When rutile (TiO2) (uniaxial [001] strain of -1.6%) is calculated with PBE, the mean transverse strain is 0.546 %. We ran r2SCAN on Sn2GeSi (P-4m2, No. 115) (uniaxial [110] strain of +1%) and found that its mean transverse strain is -0.287 %.